DFT results

Crystal & Case & Theory & Remark & Result \\
\hline
β-Si$_3$N$_4$(0001) surface with OH and NH densities of 6.0 and 6.0 per nm², after 5.3 HF per nm² were adsorbed & periodic surface cell, 1.50 nm² in area & r²SCAN+rVV10 & a rebuilt layer, which a real surface needn't reach; the starting surface has a lower form & mean Bader charge before the modification, lifted surface Si bonded to 2 F of the added atoms 3.25 e; average Bader charge after modification on lifted surface Si bonded to 2 added F 3.35 e; ⟨d(Si–N)⟩ before modification (unbroken back bonds, lifted surface Si bound to 2 added F) 1.716 Å; mean intact Si–N back-bond length after modification for a raised surface Si atom bound to 2 added F 1.680 Å \\
non-crystalline In-Zn oxide of metal composition In:Zn = 1:2 & In atom (bonded to 5 O; 2.95 Å from the defect) at an O vacancy (charge +2; the missing O was bonded to 2 In and 2 Zn; nearest metals Zn at 2.3 Å, Zn at 2.3 Å, In at 2.7 Å, In at 3.0 Å and Zn at 3.0 Å) & LAK on r²SCAN geometries & such values missed their lab check, which had only other elements; a learned potential made the glass & QCC C_Q for In-115 -143 MHz \\
non-crystalline In-Ga oxide of metal composition In:Ga = 1:5 & O atom (bonded to 3 Ga; 1.93 Å from the defect) at an O vacancy (charge +2; the missing O was bonded to 3 Ga; nearest metals Ga at 2.2 Å, Ga at 2.6 Å, Ga at 2.9 Å, Ga at 3.1 Å and Ga at 3.1 Å) & r²SCAN & not checked against measurements; a learned potential made the glass; without the cell's charged background, about 0.2 eV higher per unit of positive charge; with the core hole its sign may differ & initial-state chemical shift of the O 1s binding energy from its mean in the defect-free film 1.05 eV; defect-induced initial-state shift in the O 1s binding energy of the same atom 0.69 eV \\
Ru(CH$_3$CH(CH$_2$)CH$_3$)Cl(CO)$_3$* on Al–Ru-terminated RuAl(110) & - & r²SCAN+rVV10//rev-vdW-DF2 & the same calculation in rev-vdW-DF2 missed its lab check; a ligand is bound by another atom than usual; the slab's lower magnetic state isn't used & formation energy referenced to solid Ru and gas-phase CH$_4$, H$_2$O, HCl and H$_2$ 4.29 eV \\